First-principles data

NbCu3Al2 (P6_3/mmc, hexagonal) by HSE12+SOC => calculated Eg 0.00 eV
LuCu6N8 (Fm-3m, cubic), at the lattice parameters of LuCu6O8 by SevenNet-l3i5 (machine-learned potential) => bulk modulus 143 GPa
Tl2InBi3 (P4/mmm, tetragonal) by r2SCAN meta-GGA => a 3.978 Å, lattice parameter c 11.95 Å, density 10.11 g/cm³, average nearest-neighbour interatomic distance 3.325 Å
Mo4Co2NiPt (Pmm2, orthorhombic) by SOGGA (remark: doubtful: it includes the strain energy of another functional's geometry) => E_form -0.08 eV/atom
ordered AlAs0.75Sb0.25 (R3m, rhombohedral), [0001] axis strained uniaxially by -2% by HSE06 hybrid DFT => a 4.116 Å, lattice parameter c 39.45 Å, density 3.911 g/cm³, average nearest-neighbour interatomic distance 2.460 Å, shortest As–neighbor distance in the first coordination shell 2.433 Å, longest As–X distance (X = first-shell neighbor) 2.490 Å
Li6MoO6 (R-3, rhombohedral) by DFT (PBEsol) => elastic stiffness c33 118.0 GPa, elastic stiffness c44 57.93 GPa, Poisson's ratio (Voigt–Reuss–Hill average) 0.238, polycrystalline P-wave velocity 6.475 km/s, transverse elastic wave velocity in the polycrystal 3.796 km/s, θD from elastic constants 597.2 K
Al5Ga3N8 (C222), +0.75% uniaxial strain along [100] by r2SCAN meta-GGA => calculated direct gap Eg,dir 2.985 eV
Sr2Mn2CP2 (C2/m) by MS-B86bl (remark: doubtful: it includes the strain energy of another functional's geometry) => E_form -0.51 eV/atom
Sr7Bi3O2 (I4/mmm, tetragonal) by DFT-LDA => E_form -1.68 eV/atom
IrCoPbO6 (P-31m) by HSE06 hybrid DFT => net magnetization 0.14 Bohr magnetons per atom
CoPd5 (Amm2, orthorhombic) by HSE03 => near-Fermi-level density of states (DOS, window half-width ≈ 0.2 eV) 0.533 states/eV per atom, spin polarization near EF -58.09 %, highest spin moment of any atom 2.523 μ_B
ordered SrMn2Si1.5Ge0.5 (Amm2, orthorhombic), pressure: 2 GPa by r2SCAN meta-GGA (remark: doubtful: the run may have ended in a false, metastable or unconverged electronic or spin state) => average volume per atom 17.9 A^3/atom